Calculated properties

At the r2SCAN+rVV10 level, SiH2(NEt2)2 adsorbed on bare rutile SnO2(110) (associative (non-dissociative) adsorption at 0.58 nm⁻²) (remark: at best metastable, as a reacted form is lower in r2SCAN+rVV10) shows a deformation energy of the surface of 0.22 eV, an adsorbate preparation energy of 0.58 eV, an interaction energy of the deformed adsorbate and surface of -2.78 eV and an Ec^nl contribution to E_ads of -0.77 eV.
According to r2SCAN+rVV10, adsorbed CH2F2 on a bare monoclinic HfO2 (-111) surface (associative (non-dissociative) adsorption at 0.76 nm⁻²) has a deformation energy of the surface of 0.11 eV, an adsorbate preparation energy of 0.04 eV, an interaction energy of the deformed adsorbate and surface of -1.03 eV, an Ec^nl contribution to E_ads of -0.25 eV, a ΔZPVE upon adsorption of 0.05 eV and a highest harmonic wavenumber of the adsorbate of 3159 cm-1.
At the r2SCAN+rVV10 level, acetylacetone (enol) adsorbed on bare rutile GeO2(110) (associative (non-dissociative) adsorption at 0.93 nm⁻²) (remark: at best metastable, as a reacted form is lower in r2SCAN+rVV10) shows a deformation energy of the surface of 0.49 eV, an adsorbate preparation energy of 0.23 eV, an interaction energy of the deformed adsorbate and surface of -2.60 eV and an Ec^nl contribution to E_ads of -0.59 eV.
At the r2SCAN+rVV10 level, AsH3 adsorbed at the hydroxylated (111) facet of bixbyite-structured Y2O3 bearing 3.1 bridging OH groups per nm² (associative (non-dissociative) adsorption at 0.52 nm⁻²) shows a deformation energy of the surface of 0.01 eV, an adsorbate preparation energy of 0.00 eV, an interaction energy of the deformed adsorbate and surface of -0.47 eV, an Ec^nl contribution to E_ads of -0.21 eV, a ΔZPVE upon adsorption of 0.04 eV and a highest harmonic wavenumber of the adsorbate of 2191 cm-1.